formula; space group; system; theory; remark; result
a-In–Ga–Zn–O with cation ratio In:Ga:Zn = 3:1:1; -; "O atom (bonded to 3 In and 1 Ga; 3.70 Å from the defect) at an O vacancy (charge +2; the missing O was bonded to 2 In and 2 Zn; nearest metals Zn at 2.1 Å, In at 2.2 Å, In at 2.4 Å, Zn at 3.1 Å and In at 3.8 Å)"; HSE06 on r2SCAN geometries; "such values missed their lab check; a learned potential made the glass"; NQCC C_Q for ¹⁷O 3.84 MHz
gas-phase reaction e + GaCl₂(NiPr₂) → GaCl₂ + NiPr₂⁺ + 2e with rearrangement of the cation; -; -; PBE0-D3(BJ)//ωB97X-D3(BJ); not checked against measurements; thermodynamic threshold energy at 0 K 7.64 eV
the aqueous cleavage of the In-As bond of In(OH)2(H2O)-AsH2 (a cluster model of InAs) by OH⁻; -; 4 further explicit waters, etchant at 1 mol/L, an alternative to the lowest path found, hydrolysis; PBE0-D3(BJ)/SMD//B3LYP-D4; "this method missed its lab check; the metal has fewer neighbors than in many solids, so may react far more easily than its film; the metal may hold too few waters; ωB97M-V's barriers on metals are below measured ones"; Gibbs energy of activation at 25 °C taken as the largest increase from the reactants or any preceding minimum 122.0 kJ/mol
additional iridium atom in the amorphous Si₂N₂O matrix; -; Fermi energy at midgap; HSE06 on r2SCAN geometries; "not checked against measurements; a learned potential made the glass; no lower charge was tried; the guest binds to a flaw of the glass in some cells"; charge state with the lowest formation energy -1 e
HfO₂:(Sc,P) in the polar Pca2₁ phase, on 6.25% and 6.25% of cation sites respectively; -; 0 GPa, one Hf₂₈Sc₂P₂O₆₄ quasirandom supercell, lowest of the unconstrained ferroelectric switching paths found, 32 formula units; HSE06 on r2SCAN+rVV10 geometries; -; calculated VBM–CBM gap (at the transition state) 5.67 eV
NiSi₂; Fm3̄m, no. 225; C at a vacancy trap on the Ni sublattice, nearest neighbors of C: 4 Si; r2SCAN+rVV10 on rescaled r2SCAN geometries; not checked against measurements; "ZPE-uncorrected E_bind(C_i–vacancy) with attraction taken as positive 1.60 eV; vacancy trap binding energy for the carbon interstitial (attraction positive, r2SCAN ZPVE included) 1.60 eV"
fcc Ir Σ9 (221)[11̄0] symmetrical tilt grain boundary with Co impurity; -; Ir substitutional site, 3.7 Å off the boundary plane, 1 solute/0.89 nm²; r2SCAN meta-GGA; this method missed its lab check; impurity segregation energy with respect to the substitutional position in bulk Ir (negative = attractive) -0.11 eV
wurtzite GaN; P6₃mc, no. 186; silicon–manganese complex (Si_Ga–Mn_Ga), charge +1, Cs symmetry, atom: the defect's Si, with 4 N as neighbours; r2SCAN meta-GGA; -; "on-site force constant along the stiffest axis (all other atoms fixed) 31.0 eV/Å²; self-force constant along the middle principal axis with the rest of the lattice frozen 30.2 eV/Å²; on-site force constant along the softest direction (all other atoms fixed) 29.0 eV/Å²"
NiSi; Pnma, no. 62; bromine interstitial migration, stable configuration: substitutional Br on the Si sublattice plus the ejected Si atom; r2SCAN+rVV10 on rescaled r2SCAN geometries; "not checked against measurements; the small cell strains the interstitial, raising its energy; the small cell strains the saddle, raising its energy; reaching this path from the most stable site may cost more"; "activation energy for migration along [010] neglecting zero-point energy 1.99 eV; diffusion barrier along [010] with r2SCAN zero-point correction 1.99 eV"
the gas-phase protolysis Ru(OH)F4 + H2O → Ru(OH)2F3 + HF; -; -; PW6B95-D3(BJ)//ωB97X-D3(BJ); "the same calculation in ωB97M-V missed its lab check on activation energies; the saddle lies below the separated products"; ΔH‡(298 K) from separated reactants on the quartet surface -48.2 kJ/mol
hydroxylated α-cristobalite SiO₂(101) (single silanols, 4.9 OH/nm²); -; band of the Si-O stretch of OH bonded to Si and Zn (one mode per cell) at the reacting site before the step Zn-O-H* + HfCl4 → Zn-O-HfCl3* + HCl (earlier: ZnMe2 binds at O-H and loses Me as CH4, then H2O replaces the grafted group's Me with OH, releasing CH4), 1.6 nm² surface cell; rev-vdW-DF2; -; mean length of the bonds involved in the stretch 1.672 angstrom
Al(CH₃)₂Cl* → Al(CH₃)Cl* + CH₃* over CoAl(110) terminated by Al and Co, Cl precoverage 6.6 nm⁻²; -; supercell area of 0.91 nm²; r2SCAN+rVV10//rev-vdW-DF2; "the same calculation in rev-vdW-DF2 missed its lab check on clean surfaces' barriers; the energy of spin polarization is rev-vdW-DF2's; the program warned about an electronic state; the layer rearranges into a higher form than its reference, and a lower one may exist; the slab's lower magnetic state isn't used; it binds differently on the clean surface"; ΔETS relative to the clean surface (gas-phase reference for both) 1.50 eV
reaction Al(N(CH3)2)2(CH3)* → Al(N(CH3)2)2* + CH3* on Al-terminated D023-ZrAl3(110); -; -; harmonic transition-state theory on RPBE//rev-vdW-DF2; no saddle was found on the path; "log10 k_fwd (s⁻¹) at 200 °C 9.6; log10 k_fwd (s⁻¹) at 300 °C 10.4; log10 k_fwd (s⁻¹) at 400 °C 11.0; log10 of the reverse reaction rate per site in s⁻¹ at unit coverages and 300 °C 8.9; log10 of the reaction probability per gas-surface collision at 300 °C -0.1"
dissociation of adsorbed CH₃C(CH)CH₃ into CH₃C(C)CH₃* and H* on Si-terminated Mo₅Si₃(110); -; -; RPBE//rev-vdW-DF2; not checked against measurements; energy of reaction with all species adsorbed separately -0.21 eV
rearranged form of bare monoclinic HfO2(001), then modified (O replaced by S: 11.4 per nm²); -; recoil ejection of HfS from the surface, kick along the outward normal to the group HfS as a whole with ligands that it shared with its neighbours, which has 2 Hf-O, 4 Hf-S and 2 S-Hf bonds to the surface and whose Hf lies 1.36 Å below the highest atom, 1.06 nm² cell at 0 K, one trajectory after a recoil of 19.54 eV; r2SCAN molecular dynamics; -; "force pulling the HfS fragment back toward the surface at 13.79 fs 5.17 eV/Å; force pulling the HfS fragment back toward the surface at 25.1 fs 4.62 eV/Å; force pulling the HfS fragment back toward the surface at 39.41 fs 3.25 eV/Å; force pulling the HfS fragment back toward the surface at 54.77 fs 2.81 eV/Å; force pulling the HfS fragment back toward the surface at 70.55 fs 2.95 eV/Å; force pulling the HfS fragment back toward the surface at 86.11 fs 3.23 eV/Å"
amorphous GaZnO_x (Ga/Zn = 1/5); -; "O atom (neighbours Ga at 1.84 Å (which has 4 O), Zn at 1.93 Å (4 O), Zn at 1.96 Å (4 O); 3.05 Å from the defect) at an O vacancy holding one H (charge +1; as H on metal; the missing O was bonded to 4 Zn; nearest metals Zn at 1.9 Å, Zn at 2.0 Å, Zn at 2.0 Å, Zn at 2.4 Å and Zn at 3.1 Å)"; r2SCAN ΔSCF; "not checked against measurements; a learned potential made the glass; without the cell's charged background, about 0.2 eV higher per unit of positive charge"; ΔEB(O 1s) with respect to the pristine-film O average -0.03 eV
polar o-HfO₂ co-doped with cation-site Y (3.12%) and anion-site F (1.56%); -; zero stress, one Hf₃₁YO₆₃F special quasirandom structure (SQS); r2SCAN+rVV10; -; "ρ 10.359 g/cc; effective IR-active phonon frequency 309 1/cm"
a-In–Ga–Zn–O with cation ratio In:Ga:Zn = 5:1:3; -; In atom (bonded to 7 O at 2.18 to 2.57 Å), quenched structure 5, no defects; r2SCAN meta-GGA; "such values missed their lab check, which had only other elements; a learned potential made the glass; the sign means little, as η is near 1"; "¹¹⁵In NMR quadrupolar coupling parameter C_Q 132 MHz; asymmetry parameter η of the electric field gradient tensor 0.91"
polar orthorhombic (Pca21) ZrO2; -; (101) film at +3% biaxial strain, uniform polarization reversal with the polar and spacer layers swapping roles; r2SCAN+rVV10; not checked against measurements; "ferroelectric switching barrier 8.4 meV per formula unit; half the switched polarization along c 41.8 μC/cm²; OOP spontaneous polarization 29.3 μC/cm²"
outward diffusion of N at the Si-terminated ZrSi2(021) surface; -; axes c < a < b, the most weakly bound atom of an adsorbed layer of 4.9 N atoms/nm² (3 per cell), with the others left on the surface, from its most stable site up to 2.58 Å deep to that on the surface; rev-vdW-DF2; "not checked against measurements; the highest saddle may be that of a move along the surface"; "ZPE-corrected barrier minus uncorrected barrier -0.03 eV; attempt frequency ν0 (T = 300 °C) 8.3e+12 s⁻¹"
near-interface hydrogen interstitial in a-Al₂O₃/ML-MoS₂; -; site 0.3 Å deep in the MoS₂ monolayer from interface 2, bound to 1 O (charge +1) or to 1 S (charge -1); HSE06+D3(BJ); "one site in one model; one charge is only metastable; includes a wider rearrangement of the stack; its depth differs with its charge; this method missed its lab check; includes rebonding"; configuration-coordinate difference ΔQ between the +1 and -1 charge states 15.8 amu^½ Å
P-substituted TiO₂ (rutile phase, 4 P replacing Ti, 1 Ti vacancy, 16 f.u. cell); -; lowest in energy of the arrangements tried, relaxed to σij = 0, P1 space group, indexed on the ideal rutile cell with a ≤ b; r2SCAN+rVV10; "this method missed its lab check; the rutile cell can't hold a distortion that may lower it; the cell is polar, so this may be a frozen ferroelectric's response; undoped rutile TiO2 comes out much too soft"; "wavenumber of the soft transverse optical phonon polarised along a 92 1/cm; frequency of the b-polarised soft phonon 89 1/cm; soft-mode wavenumber along c 89 1/cm; soft-mode dielectric strength normalised to the sum over all polar phonons (E ∥ a) 0.09; soft-mode share of the b-axis lattice permittivity 0.10; soft-mode share of the c-axis lattice permittivity 0.18"
sublimation 1/2 Pb2(hmds)2(OiPr)2(s) → PbC9H25NOSi2(g); -; crystalline molecular solid, P1̄ symmetry, primitive-cell Z = 1; r2SCAN-D4//rev-vdW-DF2; the same calculation in rev-vdW-DF2 missed its lab check on differences between like compounds; "ΔE_sub (static, no vibrations) 151.6 kJ/mol; heat of sublimation at 298 K 148.0 kJ/mol"
interstitial H near the interface of Al2SiO5 on GaN(0001); -; 2.4 Å into the GaN from interface 2, the N face, (000-1), of GaN against Al2SiO5, bonded to 1 Ga + 1 N at charge +1, bonded to 2 Ga at charge -1; TASK; "one site in one model; a metastable level in HSE06; the same calculation in HSE06 missed its lab check"; defect transition level (0/-1) above EV of GaN 1.30 eV
ordered In₀.₂₅Al₀.₇₅As; P4̄3m, no. 215; sodium at the aluminum position (Na_Al), ordered alloy; HSE06 hybrid DFT; not converged with the cell's size; "(-/0) CTL above the VBM 0.52 eV; (-/0) CTL below the CBM 1.63 eV; (2-/-) CTL above the VBM 0.83 eV; (2-/-) CTL below the CBM 1.32 eV"
the gas-phase dissociation Ge(hmds)(OH) → Ge(hmds) + OH; -; hmds: bis(trimethylsilyl)amido; B2GP-PLYP-D3(BJ)//ωB97X-D3(BJ); not checked against measurements; dissociation energy at 0 K 4.37 eV
As₂Se₃ with an amorphous structure; -; reaction Se-Se + H2O → Se-OH + H-Se of one molecule with one Se-Se bond, typical homopolar bond of 2.36 Å, target Se with 1 Se and 1 As neighbours, departing Se with 1 Se and 1 As neighbours, making 108° with the bond; r2SCAN+rVV10; a learned potential made the glass; "ZPE correction to the energy of the reactant complex (relative to the isolated molecule and pristine glass) 0.05 eV; ZPE correction to the reaction energy (from the gas-phase molecule and pristine glass) 0.00 eV"
alpha-Al₂O₃; -; vacancy–gallium complex (V_O–Ga_Al), charge -2, atom: Al with 5 O at 1.87 to 2.11 Å and 1 Ga at 2.33 Å, 2.3 Å from the defect; PBEsol ΔSCF on r2SCAN geometries; such values missed their lab check, which had only other elements; change in aluminum 2p binding energy from its perfect-crystal value -2.47 eV
H-passivated Ge(001)-(2×1); -; "reaction SnH4(g) + H* → SnH3* + H2(g) (exchange with a surface group; the two bonds swap partners) at a surface Sn atom next to Ge, 2.56 nm² supercell"; transition-state theory on HSE06-D3(BJ)//r2SCAN+rVV10; not checked against measurements; "log10 of the reaction rate per free site in s⁻¹ from the gas at 1 Torr and 300 °C -6.0; log10 of the reaction rate per free site in s⁻¹ from the gas at 1 Torr and 400 °C -4.6; log10 of the reaction rate per free site in s⁻¹ from the gas at 1 Torr and 500 °C -3.6; common logarithm of the rate constant in s⁻¹ for the adsorbed reactant to cross the barrier at 300 °C 0.8; common logarithm of the rate constant in s⁻¹ for the adsorbed reactant to cross the barrier at 400 °C 2.5; common logarithm of the rate constant in s⁻¹ for the adsorbed reactant to cross the barrier at 500 °C 3.7"
Cl at the Σ3 (112) coherent twin (symmetric tilt about [11̄0]) in bcc W; -; replacing W, 2.71 solute atoms per nm²; PBEsol + Landauer transport; "the same calculation in r2SCAN missed its lab check on pure metals' clean boundaries; may not be converged"; "ΔRA relative to the clean boundary 0.439 fΩ m²; area-specific resistance 1.40 fΩ m²; average electron reflection coefficient 56.4 %; Landauer conductance per unit cross-sectional area 0.4017 ×10¹⁵ S/m²"
aqueous reaction H2O2 + H16GeOSi9 (SMILES [OH][Ge]12[SiH2][SiH]3[SiH2][SiH]([SiH2][SiH]([SiH2]3)[SiH2]1)[SiH2]2) → H2O + H16GeO2Si9 (SMILES [OH][Ge]12[O][SiH2][SiH]3[SiH2][SiH]([SiH2][SiH]([SiH2]3)[SiH2]1)[SiH2]2); -; in pure water, 1 M undissociated molecules, continuum solvation only; ωB97M-V/C-PCM//B3LYP-D4; checked against only a few measurements; ΔrG(25 °C) -421.9 kJ/mol
SiO₂ on polar 4H-SiC surfaces; -; "C atom (bonded to 3 Si at 1.77 to 1.79 Å; 2.4 Å from the defect's centre; 1.0 Å into the 4H-SiC from the interface at the Si face (0001) of 4H-SiC) at a Si vacancy with added 2 H (charge -2; 3.4 Å into the 4H-SiC from the interface at the Si face (0001) of 4H-SiC) in a stack"; HSE06 ΔSCF; "atoms' shifts narrowly missed their lab check; one small model of the interface"; C 1s binding energy shift with respect to the same atom without the defect -2.75 eV